First-principles data

HSE06 gives Li2IrIn (No. 216) (structure optimized with r2SCAN) an average carrier speed at the Fermi level of 10.1 ×10⁵ m/s. a collision-limit estimate on r2SCAN-D4//PBE0-D3(BJ) gives the gas-phase reaction Sb(NMe2) → Sb + NMe2 (remark: not checked against measurements; a ground state's spin is unsure) a maximum possible log10 k∞ at 200 °C, k∞ in s⁻¹ of -3.3, a maximum possible log10 k∞ at 300 °C, k∞ in s⁻¹ of 0.0 and a maximum possible log10 k∞ at 400 °C, k∞ in s⁻¹ of 2.4. HISS predicts that interstitial oxygen near the interface between Si4O5N2 and Si(001) (1.0 Å into the Si from interface 2, bonded to 2 Si at charge 0) (remark: one site in one model; shallow levels aren't counted) has a charge state of lowest formation energy over the whole Si band gap of 0.00 e. transition-state theory on r2SCAN+rVV10 gives the reaction O-H* + MoCl5 → O-MoCl4* + HCl at a full inhibitor layer of 1,3-diisopropylimidazol-2-ylidene (bound by IiPr → IiPr*; 0.9 per nm²) on amorphous Al2O3 with 7.2×10¹⁴ OH/cm² (A = 1.11 nm², P = 10 Pa) (remark: not checked against measurements; one patch of a glass that a learned potential made; the slab has a lower form; with estimated vibrations) an Arrhenius activation energy of the surface reaction starting from the adsorbed state at 400 °C of 0.60 eV, a log10(A / s⁻¹) for the reaction from the adsorbed state at 400 °C of 13.2, a lg(k/s⁻¹) for the reaction starting from the adsorbed state, 400 °C of 8.7, a log10 k_r (reverse reaction, k_r in s⁻¹) at 400 °C of 6.1 and a log10 of the reactive sticking probability at 400 °C of 0.0. r2SCAN gives the B_Si–V_Si center in silicon (μ_tot(q = +1) = 0 μB, μ_tot(q = 0) = 1 μB) a configuration coordinate displacement ΔQ for the +1/0 transition of 3.04 amu^½ Å and a maximum atomic displacement between charge states +1 and 0 of 0.30 Å. HSE06 gives wurtzite Al0.67Sc0.33N with substitutional Ca (4.17% of cations) and substitutional O (4.17% of anions) (fully relaxed, single Al30Sc16Ca2N46O2 SQS, single domain) (remark: not checked against measurements) a piezoelectric tensor component e33 of 2.90 C/m2, a piezoelectric tensor component e31 of -0.79 C/m2, a piezoelectric tensor component e15 of -0.22 C/m2 and an e31,eff of a substrate-clamped thin film of -2.90 C/m2. rev-vdW-DF2//r2SCAN+rVV10 gives the removal of one surface atom as Ni(g) on S-covered Ni(100) at a coverage of 4.2 S atoms/nm², starting from the clean surface (in-plane supercell area: 0.96 nm2) (remark: not checked against measurements; an upper bound; its electronic state is in doubt) a lowest removal energy found among the sites, with any ligands supplied by the surface of 5.87 eV. vdW-DF2 gives CF3 adsorbed on Ru(0001), with a full layer of H in fcc hollows (coverage 0.99 per nm², intact) (remark: not checked against measurements; at best metastable, as a reacted form is lower in r2SCAN+rVV10) an E_ads (negative for stable adsorption) of -1.25 eV. ωB97X-D3(BJ) gives gaseous SbHMe2⁺ (doublet, cation of: hydridodimethylantimony) a q_Hirshfeld(Sb) of 0.70 e, a charge from Hirshfeld population analysis on the lone H bound to the central Sb of 0.03 e, a Hirshfeld charge per methyl ligand of 0.13 e, a Hirshfeld ρ_s(Sb) of 0.74, a Hirshfeld atomic spin population of the lone hydrogen atom on the central antimony of 0.05 and a Hirshfeld spin population of each methyl group bound to the central atom of 0.1. r2SCAN gives an O atom (bonded to 2 In and 1 Ga; to 3 In and 1 Ga without the defect; 2.94 Å from the defect) at an O vacancy holding one H (charge +1; as H on metal; the missing O was bonded to 1 In, 1 Ga and 2 Zn; nearest metals Zn at 1.8 Å, In at 2.2 Å, Zn at 2.3 Å, Zn at 3.0 Å and Ga at 3.1 Å) in amorphous InGaZnO4 generated with a cooling rate of 3 K/ps (remark: such values missed their lab check; a learned potential made the glass) a ¹⁷O quadrupole coupling C_Q (eQV_zz/h) of 3.71 MHz and a quadrupole asymmetry parameter η of 0.49. LAK on r2SCAN geometries gives an O atom (bonded to 4 In; 3.85 Å from the defect) at interstitial H (charge -1; as a hydroxyl; nearest metals In at 2.6 Å, In at 2.7 Å, In at 2.8 Å, In at 2.9 Å and In at 2.9 Å) in In-Zn-O in the amorphous phase (In:Zn at. ratio 5:1) (remark: such values missed their lab check; a learned potential made the glass; it may ionize in a larger cell; metals trap two of the electrons, and in HSE06 such forms are almost never as stable as charge +1; includes a lasting rearrangement of the glass) a ¹⁷O quadrupole coupling C_Q (eQV_zz/h) of 2.43 MHz. LAK on r2SCAN geometries gives an O atom (bonded to 3 In and 1 Ga; 3.97 Å from the defect) at interstitial H (charge +1; as a hydroxyl; nearest metals In at 2.5 Å, In at 2.7 Å, In at 2.7 Å, In at 2.9 Å and In at 3.0 Å) in In-Ga-O in the amorphous phase (In:Ga at. ratio 3:1) (remark: such values missed their lab check; a learned potential made the glass; includes a lasting rearrangement of the glass) a ¹⁷O quadrupole coupling C_Q (eQV_zz/h) of 2.02 MHz.